PET-OMAD-S (machine-learned potential) predicts that monoclinic CdHg2Zn2Te5 (space group C2, No. 5) has an incompressibility of 43 GPa.